DFT results

Compound, Symmetry, Case, Method, Remark, Result
orthorhombic perovskite barium titanate, -, "Y_Ba defect, 1/8 substitution", r²SCAN, -, substitution energy E_sub -0.18 eV
copper molybdate, Cmcm, -, HISS, doubtful, calculated largest energy gap near the Fermi level 4.432 eV
VPd3Cu2, P4/mmm, -, GGA-PBEsol, -, enthalpy of formation -0.17 eV per atom
Pt2Ni2GeSi, P4mm, "Co_Ni defect, 1/8 substitution", GGA-PBEsol, -, substitution energy E_sub 0.19 eV
Ca4Pt2Pd, R-3m, -, HSE, -, N(E) within ~0.4 eV of E_F 0.276 states/eV per atom; isotropic shear modulus μ (Hill approximation) 24.44 GPa; isotropic Young's modulus in the Voigt–Reuss–Hill (VRH) scheme 63.39 GPa; second-order elastic constant C11 82.52 GPa; second-order elastic constant C12 36.85 GPa; second-order elastic constant C13 37.80 GPa
alpha-PbO2-type tin dioxide, -, "Mn_Sn defect, doped with 12.5% manganese", HSE, -, a 4.669 Å; unit-cell parameter b 5.681 Å; lattice constant c 5.174 Å; average nearest-neighbor distance at the 6-coordinate dopant site 1.929 Å; atomic volume change ΔΩ/Ω_0 -3.061 %
KV5S8, C2/m, "neutral Va_S defect (site 1 of 4), supercell of 28 atoms", HSE, -, M_tot per cell 22 μB; largest local magnetic moment (spin contribution) 2.315 μB
Pb3SSe2, C2/c, -, r2SCAN+rVV10, -, V/N 28.0 Å³/atom